Computed values

At the HSE12s level, a sheet of AsSe2 (C2/m) (3 layers) shows an ionization energy of 5.41 eV. According to r2SCAN, the point defect V_Al[0] (8-fold site) in Co2AgAl3 (P4/mmm, #123) (24-atom supercell) has a mean outward shift of the defect site's first shell of neighbours of -0.027 Å and a largest shift of a host atom of 0.078 Å.